Calculated properties

## orthorhombic vanadium pentoxide in Pmmn, no. 59, wavelength: 248, thickness: 2000, diameter: 80, bias: 5, gap: HSE06, bands: semilocal
HSE06, without spin-orbit coupling results
computed absorber energy bandgap (Eg) in the photodiode: 3.26 eV

## LaV3O9 in P21/m
HSE06, with r2SCAN's spin-orbit correction results
computed absorber energy bandgap (Eg) in the photodiode: 4.20 eV

## KZnGaAs2 in Pnma, wavelength: 940, thickness: 600, diameter: 5, bias: 1.2, gap: HSE06, bands: hse06
HSE06, with r2SCAN's spin-orbit correction results
computed absorber energy bandgap (Eg) in the photodiode: 0.78 eV

## Y2GaSbO7 in Imma, no. 74, wavelength: 248, thickness: 2000, diameter: 50, bias: 3, gap: HSE06, bands: semilocal
HSE06, with r2SCAN's spin-orbit correction results
computed absorber energy bandgap (Eg) in the photodiode: 4.35 eV

## strontium orthostannate in P4_2/ncm, no. 138, wavelength: 193, thickness: 2000, diameter: 80, bias: 5, gap: HSE06, bands: semilocal
HSE06, with r2SCAN's spin-orbit correction results
computed absorber energy bandgap (Eg) in the photodiode: 4.57 eV

## Ga6GeAs4TeSe4 in P1, no. 1, wavelength: 580, thickness: 500, diameter: 5, bias: 0, gap: HSE06, bands: semilocal
HSE06, with r2SCAN's spin-orbit correction results
computed absorber energy bandgap (Eg) in the photodiode: 1.21 eV

## In2SbSe2 in C2/m, no. 12, wavelength: 980, thickness: 1000, diameter: 20, bias: 1, gap: HSE06, bands: hse06
HSE06, with r2SCAN's spin-orbit correction results
computed absorber energy bandgap (Eg) in the photodiode: 1.03 eV

## SrLaGaSnO6 in P2_1, no. 4, wavelength: 248, thickness: 2000, diameter: 50, bias: 3, gap: HSE06, bands: semilocal, shift: 0.2
HSE06, with r2SCAN's spin-orbit correction and a shift set by hand results
remark: with an input set by hand
computed absorber energy bandgap (Eg) in the photodiode: 4.59 eV

## calcium-ferrite-type CaGa2O4 in Pnma, no. 62, wavelength: 193, thickness: 2000, diameter: 80, bias: 5, gap: HSE06, bands: semilocal
HSE06, with r2SCAN's spin-orbit correction results
computed absorber energy bandgap (Eg) in the photodiode: 5.10 eV

## InGeSe3 in R-3, wavelength: 470, thickness: 400, diameter: 20, bias: 0.8, gap: HSE06, bands: semilocal
HSE06, with r2SCAN's spin-orbit correction results
computed absorber energy bandgap (Eg) in the photodiode: 1.41 eV

## Bi12SnO20 in I23, no. 197, wavelength: 248, thickness: 2000, diameter: 50, bias: 3, gap: HSE06, bands: semilocal, shift: 1.48
HSE06, with r2SCAN's spin-orbit correction and a shift set by hand results
remark: with an input set by hand
computed absorber energy bandgap (Eg) in the photodiode: 4.81 eV

## lanthanum vanadate in P2_1/c, no. 14
HSE06, with r2SCAN's spin-orbit correction results
computed absorber energy bandgap (Eg) in the photodiode: 5.15 eV